Relaxed structures from a DFT study of the reaction CH3OH* → CH2OH* + H* on Mo(321) precovered with 6.3 I per nm²

They can include metastable forms and reference structures, such as a clean host or a free molecule. Learned potentials proposed many of the starting structures, and made any amorphous part.

A slab (I7Mo66), relaxed in rev-vdW-DF2 with the first 30 atoms held:
73
Lattice="9.9571 0 0 -1.9914 11.1768 0 0 0 25" pbc="T T F"
Mo 0 0 6
Mo 7.966 1.863 6
Mo 5.974 3.726 6
Mo 3.983 5.588 6
Mo 1.991 7.451 6
Mo 0 9.314 6
Mo 2.987 0.532 6.841
Mo 0.996 2.395 6.841
Mo 8.961 4.258 6.841
Mo 6.97 6.121 6.841
Mo 4.978 7.983 6.841
Mo 2.987 9.846 6.841
Mo 5.974 1.065 7.683
Mo 3.983 2.927 7.683
Mo 1.991 4.79 7.683
Mo 0 6.653 7.683
Mo 7.966 8.516 7.683
Mo 5.974 10.379 7.683
Mo 8.961 1.597 8.525
Mo 6.97 3.46 8.525
Mo 4.978 5.322 8.525
Mo 2.987 7.185 8.525
Mo 0.996 9.048 8.525
Mo -0.996 10.911 8.525
Mo 3.983 0.266 9.366
Mo 1.991 2.129 9.366
Mo 0 3.992 9.366
Mo 7.966 5.854 9.366
Mo 5.974 7.717 9.366
Mo 3.983 9.58 9.366
Mo 6.974 0.803 10.214
Mo 4.997 2.652 10.223
Mo 3.015 4.52 10.213
Mo 1.005 6.391 10.199
Mo -0.975 8.249 10.211
Mo 6.998 10.114 10.211
Mo 4.026 6.896 11.046
Mo 0.04 1.31 11.055
Mo 8.004 3.173 11.084
Mo 6.029 5.027 11.051
Mo 2.04 8.766 11.073
Mo 0.053 10.632 11.06
Mo 5.003 0 11.916
Mo 3.022 1.862 11.914
Mo 1.004 3.703 11.867
Mo -0.962 5.58 11.91
Mo 7.007 7.443 11.89
Mo 4.992 9.297 11.871
Mo 7.987 0.468 12.726
Mo 3.987 4.192 12.73
Mo 2.009 6.053 12.703
Mo 0.038 7.973 12.742
Mo 7.963 9.79 12.729
Mo 5.992 2.346 12.804
Mo 4.995 6.632 13.435
Mo 1.01 1.051 13.45
Mo 8.999 2.998 13.522
Mo 6.934 4.846 13.508
Mo 3.033 8.567 13.499
Mo 0.964 10.438 13.506
Mo -0.03 5.287 14.25
Mo 1.99 3.516 14.29
Mo 7.943 7.161 14.317
Mo 5.984 9.087 14.303
Mo 3.982 10.778 14.31
Mo 3.918 1.601 14.411
I 9.006 0.7 15.465
I 3.017 6.331 15.46
I 6.095 3.266 15.617
I 0.074 8.708 15.581
I 6.535 7.782 16.729
I 2.41 2.486 16.793
I 3.116 10.932 16.862
